1. triclinic Ta2Sn3Se10 [#2], substitutional bismuth on the tin site (site 1 of 2), 1 out of 6: rVV10 substitution energy E_sub 0.5 eV
2. orthorhombic LaLu2AlO6 [#31]: PBEsol average electron effective mass 0.43 m_0
3. trigonal InSiTe3 [#162], 2D sheet, number of layers: 1: HSE06+D3 calculated bandgap 1.5 eV
4. tetragonal Hf2Pd9Sn [#123], substitutional gold on the palladium site (site 1 of 4), 1 out of 18: AM05 N(E) within ~0.4 eV of EF 0.252 states/eV per atom